Computed values

With B3LYP-D4/C-PCM, we obtain for the second intermediate in the aqueous cleavage of the Si-Si bond of Si(SiH3)(SnH3)(OH)-SiH3 (a cluster model of SiGeSn) by HF2⁻ (3 further explicit waters, etchant at 1 mol/L, associative path; at this point: with the bond broken and a new group on the center) a length of the Si–Si bond to the leaving group of 4.129 Å, a Si-F bond length (entering group) of 1.649 Å and an angle between the newly formed bond and the leaving-group bond of 165 degrees.
With B3LYP-D4/C-PCM, we obtain for the first reaction intermediate for HF₂⁻(aq) cleaving the Si-Si bond of SiF₃-SiH(SiH₃)₂ (a silicon cluster model) (3 further explicit waters, etchant at 1 mol/L, associative path; at this point: adduct) a length of the Si–Si bond to the leaving group of 2.341 Å.
With B3LYP-D4/C-PCM, we obtain for the first intermediate formed when F⁻ cleaves the Si-Si bond of Si(SiH₃)F₂-SiH₃ (a cluster model of silicon) in aqueous solution (2 further explicit waters, etchant at 1 mol/L, associative path; at this point: adduct) a length of the Si–Si bond to the leaving group of 2.354 Å.
Calculations on the second intermediate in the aqueous cleavage of the Si-Si bond of Si(OH)3-Si(OH)3 (a cluster model of silicon) by HF (3 further explicit waters, etchant at 1 mol/L, associative path; at this point: with the bond broken and a new group on the center) with B3LYP-D4/C-PCM yield a length of the Si–Si bond to the leaving group of 4.221 Å, a Si-F bond length (entering group) of 1.611 Å and an angle between the newly formed bond and the leaving-group bond of 168 degrees.
With B3LYP-D4/C-PCM, we obtain for the second transition state in the aqueous oxidation of the Si-Si bond of Si(OH)3-SiH2F (a cluster model of silicon) by peracetic acid (3 further explicit waters, etchant at 1 mol/L, multistep oxidation; at this point: Si-O forms, Si-Si breaks and O-O breaks) a length of the Si–Si bond to the leaving group of 2.392 Å, an imaginary frequency (absolute value) of 333 cm-1, a bond-forming Si–O distance of 2.235 Å and an angle θ between the incipient bond and the bond to the leaving group (LG) of 47 degrees.
With B3LYP-D4/C-PCM, we obtain for the third transition state in the aqueous cleavage of the Si-Si bond of SiH(SiH3)F-SiH3 (a cluster model of silicon) by water (helped by H3PO4) (3 further explicit waters, etchant at 1 mol/L, associative path; at this point: 3 H transfers) a length of the Si–Si bond to the leaving group of 4.072 Å and an imaginary frequency (absolute value) of 796 cm-1.
Calculations on the second transition state in the aqueous cleavage of the Si-Si bond of SiF2-Si on an edge of a ten-atom cage cut from silicon and capped with H, as on a (100) face (a cluster model of silicon) by water (helped by NH3) (3 further explicit waters, etchant at 1 mol/L, associative path; at this point: H transfer) with B3LYP-D4/C-PCM yield a length of the Si–Si bond to the leaving group of 2.356 Å and an imaginary frequency (absolute value) of 258 cm-1.
With B3LYP-D4/C-PCM, we obtain for the intermediate in the aqueous oxidation of the Si-Si bond of SiH2-Si on an edge of a ten-atom cage cut from silicon and capped with H, as on a (100) face (a cluster model of silicon) by ClO⁻ (3 further explicit waters, etchant at 1 mol/L, multistep oxidation; at this point: adduct) a length of the Si–Si bond to the leaving group of 2.370 Å, a Si-O bond length (entering group) of 1.981 Å and an angle between the newly formed bond and the leaving-group bond of 83 degrees.
Calculations on the intermediate in the aqueous oxidation of the Si-Si bond of SiF3-Si(GeH3)3 (a cluster model of SiGe) by peracetic acid (3 further explicit waters, etchant at 1 mol/L, multistep oxidation; at this point: adduct) with B3LYP-D4/C-PCM yield a length of the Si–Si bond to the leaving group of 2.358 Å, a Si-O bond length (entering group) of 1.820 Å and an angle between the newly formed bond and the leaving-group bond of 85 degrees.
With B3LYP-D4/C-PCM, we obtain for the intermediate in the aqueous cleavage of the Si-Si bond of Si(SiH3)3-SiH3 (a cluster model of silicon) by F⁻ with NH4⁺ (3 further explicit waters, etchant at 1 mol/L, its parts already together, direct path with no adduct; at this point: with the bond broken and a new group on the center) a length of the Si–Si bond to the leaving group of 3.660 Å, a Si-F bond length (entering group) of 1.701 Å and an angle between the newly formed bond and the leaving-group bond of 176 degrees.
Calculations on the third transition state in the aqueous cleavage of the Si-Si bond of Si(OH)3-Si(SiH3)(GeH3)2 (a cluster model of SiGe) by HF2⁻ (3 further explicit waters, etchant at 1 mol/L, associative path; at this point: H transfer) with B3LYP-D4/C-PCM yield a length of the Si–Si bond to the leaving group of 4.737 Å and an imaginary frequency (absolute value) of 846 cm-1.
Calculations on the third TS in breaking the Si-Si bond of the silicon model cluster Si(SiH₃)F₂-SiH₃ with HF₂⁻ ions in water (4 further explicit waters, etchant at 1 mol/L, associative path; at this point: Si-Si breaks) with B3LYP-D4/C-PCM yield a length of the Si–Si bond to the leaving group of 3.108 Å and an imaginary frequency (absolute value) of 109 cm-1.
Calculations on the fifth transition state in the aqueous cleavage of the Si-Si bond of SiF3-Si(OH)3 (a cluster model of silicon) by F⁻ (3 further explicit waters, etchant at 1 mol/L, associative path; at this point: 2 H transfers) with B3LYP-D4/C-PCM yield a length of the Si–Si bond to the leaving group of 4.394 Å and an imaginary frequency (absolute value) of 846 cm-1.
Calculations on the first TS in HF₂⁻-mediated Si-Si bond cleavage of the silicon cluster Si(SiH₃)F₂-SiH₃ in water (6 further explicit waters, etchant at 1 mol/L, associative path; at this point: Si-F forms) with B3LYP-D4/C-PCM yield a length of the Si–Si bond to the leaving group of 2.343 Å, an imaginary frequency (absolute value) of 70 cm-1, a bond-forming Si–F distance of 2.297 Å and an angle θ between the incipient bond and the bond to the leaving group (LG) of 76 degrees.
Calculations on the first transition state in the aqueous oxidation of the Si-Si bond of SiH3-SiH3 (a cluster model of silicon) by HO2⁻ (1 further explicit water, etchant at 1 mol/L, multistep oxidation; at this point: Si-O forms) with B3LYP-D4/C-PCM yield a length of the Si–Si bond to the leaving group of 2.331 Å and an imaginary frequency (absolute value) of 58 cm-1.
Calculations on the third transition state in the aqueous cleavage of the Si-Si bond of SiH(OH)-Si on an edge of a ten-atom cage cut from silicon and capped with H, as on a (100) face (a cluster model of silicon) by water (helped by H3PO4) (3 further explicit waters, etchant at 1 mol/L, associative path; at this point: 2 H transfers) with B3LYP-D4/C-PCM yield a length of the Si–Si bond to the leaving group of 4.213 Å and an imaginary frequency (absolute value) of 787 cm-1.